DFT results

formula	space group	method	result
C22H24N4O4Zn	P-1, triclinic	r²SCAN+rVV10	energy above hull (E_hull) 207 meV/atom; atomization energy per atom 4.86 eV per atom; density 1.55 g/cc
SrPdSn2	R-3m	r²SCAN	distance between the nearest palladium and tin atoms 2.75 Å; distance between the nearest strontium and tin atoms 3.37 Å
ZnGa3ON3	P1, triclinic	HSE	calculated bandgap 2.61 eV
hexagonal Bi2Ge2Te5	P-3m1, trigonal	HSE	calculated bandgap 0.98 eV
Y2Pd4InSn3	P-4m2, tetragonal	r²SCAN	density of states at the Fermi level with spin-orbit coupling 0.48 per eV per atom
RbK3Na2Cl6	C2/m, monoclinic	r²SCAN+rVV10	energy above hull (E_hull) 36 meV/atom; atomization energy per atom 3.35 eV per atom; density 2.26 g/cc
Cu2BeSiSe4	I-42m, tetragonal	r²SCAN	bulk elastic modulus 76 GPa
RbTlZrS3	P2_1/m, monoclinic	r²SCAN + SOC	valence-band spin splitting 0.00 meV; α (VB spin splitting) 0.00 eV Å; CB spin splitting 0.00 meV; conduction-band spin-splitting coefficient α 0.00 eV Å
SrZrCl6	R-3, rhombohedral	r²SCAN+rVV10	formation energy -2.43 eV per atom
La8AuSn2	C2/m, monoclinic	r²SCAN	g(EF) 1.01 per eV per atom
CaBiF5	P2_1/c, monoclinic	r²SCAN	distance between the nearest bismuth and fluorine atoms 2.17 Å; distance between the nearest calcium and fluorine atoms 2.25 Å
NiCu3	Pmmm	r²SCAN	3d-projected electron count per Ni site in the occupied bands 9.0; centre of gravity of the occupied Ni 3d states with respect to the Fermi energy -1.37 eV; 3d-projected electron count per Cu site in the occupied bands 9.8; centre of gravity of the occupied Cu 3d states with respect to the Fermi energy -2.96 eV
Na2CeScSe4	P2/m	r²SCAN+rVV10	average Bader volume of Na 9.6 Å^3; average Bader volume of Ce 20.5 Å^3; average Bader volume of Sc 11.2 Å^3; average Bader volume of Se 37.4 Å^3
MgMoF6	C2/m	HSE	calculated bandgap 2.31 eV
Sc3Ir3Ge2B	P-62m, hexagonal	r²SCAN	absorptive part of the interband relative permittivity at 0.5 eV 2.8; absorptive part of the interband relative permittivity at 0.75 eV 12; absorptive part of the interband relative permittivity at 1 eV 14; absorptive part of the interband relative permittivity at 1.25 eV 17; absorptive part of the interband relative permittivity at 1.5 eV 17; absorptive part of the interband relative permittivity at 2 eV 16
SrCaIr4	F-43m	r²SCAN	m(Ir) 0.25 μ_B